{"formula": "amorphous SiO2 with 4.1 OH per nm²", "case": "C atom (in C4H12NSi; bonded to 2 H, N and C; one of 2 alike) of the adsorbed product of the step O-H* + SiH2(NEt2)2 → O-SiH2(NEt2)* + HNEt2, coverage 0.69 per nm²", "xc": "PBEsol ΔSCF on r2SCAN+rVV10 geometries", "remark": "not checked against measurements; one small patch, and a learned potential made the glass; the surface is metastable, as it has a lower form; the product may have lower forms", "core-level C 1s binding-energy shift (relative to C bonded to 2 H, N and C in gaseous SiH2(NEt2)2) [eV]": -0.08}
{"formula": "amorphous Al₂O₃ surface with F at an areal density of 7.2 atoms/nm²", "case": "C atom (bonded to 3 H and Si; one of 3 alike) of intact adsorbed SiHMe3, adsorbed at an areal density of 0.90/nm²", "xc": "HSE06 ΔSCF on r2SCAN+rVV10 geometries", "remark": "not checked against measurements; one small patch, and a learned potential made the glass; the surface is metastable, as it has a lower form", "core-level C 1s binding-energy shift (relative to C bonded to 3 H and Si in gaseous SiHMe3) [eV]": 0.42}
{"formula": "surface-fluorinated monoclinic HfO₂(001) bearing 7.6 bridging fluorine atoms per square nanometer", "case": "C atom (bonded to 2 H, O and C) of intact adsorbed EtOH, adsorbed at an areal density of 0.95/nm²", "xc": "HSE06 ΔSCF on r2SCAN+rVV10 geometries", "remark": "not checked against measurements; one of several forms of this termination; the surface is metastable, as it has a lower form", "core-level C 1s binding-energy shift (relative to C bonded to 2 H, O and C in gaseous EtOH) [eV]": 0.09}
{"formula": "O(2×2)/Ru(0001) surface with hcp-site O at 1/4 ML coverage", "case": "C atom (bonded to H and 2 C, and to O of the surface) of intact adsorbed CpH, adsorbed at an areal density of 0.99/nm²", "xc": "RPBE ΔSCF on r2SCAN+rVV10 geometries", "remark": "not checked against measurements; a bond of the surface opens", "core-level C 1s binding-energy shift (relative to C bonded to H and 2 C in gaseous CpH, 1.35 and 1.49 Å from its heavy neighbours, after adding the adsorbate-free surface's work function) [eV]": 0.71}